First-principles data

Calculations on an O3≡Si• dangling bond near the SiO2/Si0.75Ge0.25(110) interface, with the Si0.75Ge0.25 pseudomorphically strained to Si (4.3 Å into the amorphous SiO2 from interface 2, total charge 0, reaction: Si• + HCl → Si-Cl + H) with LC-ωPBE (remark: one path at one site in one model; an end point may not be fully relaxed; not checked against measurements) yield an initial-state energy relative to the isolated neutral dangling bond and gas-phase HCl of 0.76 eV, an E_FS − E(DB⁰) − E(HCl, gas) of -0.15 eV and a reaction energy for infinitely separated reactants and products of -0.21 eV.

Calculations on Si_2O≡Si dangling bond near the Si(001)/HfSiO4 interface (0.7 Å into the Si from interface 1, the upper (001) face of Si against HfSiO4, total charge 0, reaction: among the atoms of Si• + HCl, a step that breaks O-Hf and O-H and forms Si-H and Si-Cl) with RPBE (remark: one path at one site in one model; the start was held apart, and is no minimum; not checked against measurements) yield an initial-state energy relative to the isolated neutral dangling bond and gas-phase HCl of 1.40 eV.